DFT results

Q: What does r2SCAN give for Rh (fcc) sigma-3 (112)[1-10] symmetric tilt grain boundary containing Cu (most stable site, one solute atom per 0.71 nm²)?
A: The shortest Cu-Rh distance from the solute is 2.57 Å, the Bader charge of the Cu solute is 0.20 e and the Voronoi volume of the Cu solute is 13.6 Å³.

Task: estimate the r2SCAN result for Cu at the coincidence-lattice interface between Rh(111) and Si-terminated 3C-SiC(111) (most stable site, one solute atom per 0.75 nm², matched at 4:3 surface cells, rotated by 30°, SiC strained by 0.7% and 0.7%) (remark: an idealized interface, with no sites tried inside the SiC).
Answer: shortest Cu-Rh distance from the solute 2.62 Å, shortest Cu-C distance from the solute 2.78 Å, shortest Cu-Si distance from the solute 2.86 Å, Bader charge of the Cu solute 0.24 e, Hirshfeld magnetic moment of the Cu solute 0.00 μB and Voronoi volume of the Cu solute 14.0 Å³